In2SiF6 [Fmmm] by r²SCAN+rVV10 -> stiffness coefficient c44 2.0 GPa, stiffness coefficient c55 1.6 GPa, stiffness coefficient c66 9.6 GPa
Y4SnPSe2 [P2/m] by r²SCAN+rVV10 -> yttrium 4d occupation number per atom 2.0, tin 5s occupation number per atom 1.3, occupied Sn 5s band center relative to the Fermi level -7.57 eV, tin 5p occupation number per atom 3.2, occupied Sn 5p band center relative to the Fermi level -1.82 eV, phosphorus 3p occupation number per atom 4.0
AgCu2GeF8 [P-1] by r²SCAN+U -> E_form -1.96 eV/atom
Cs2CuAuCl6 [I4/mmm] by r²SCAN+rVV10 -> effective mass of electrons in the (001) plane 0.22 m₀